Simulation summary

DFT (r2SCAN) run on Al2 Rh1 Ti1 in P3m1, No. 156, lattice parameters set to TiAgAl2 values (remark: doubtful) finished: basal-plane resistivity due to electron-phonon scattering at 300 K = 114.6 uOhm cm, phonon-limited resistivity along the c axis at 300 K = 302.5 uOhm cm, λ = 2.013, electron mean free path (EMFP) at 300 K = 0.939 nm
DFT-PBEsol run on In1 Sb1 in Pm-3m, No. 221, lattice parameters set to RhIn values finished: near-Fermi-level density of states (DOS, window half-width ≈ 0.2 eV) = 0.393 states/eV per atom, average electron speed at the Fermi level = 16.59 10⁵ m/s, direction-averaged Drude plasma frequency = 14.64 eV, orientation-averaged ρλ product = 4.277 10⁻¹⁶ Ω m²